Task: estimate the HSE06 result for AlB2N2As [Fmm2].
Answer: calculated lowest direct band-gap energy E_dir 1.896 eV

Task: estimate the B3PW91 result for LiNbO2 [P6_3/mmc, no. 194].
Answer: calculated lowest direct band-gap energy E_dir 2.871 eV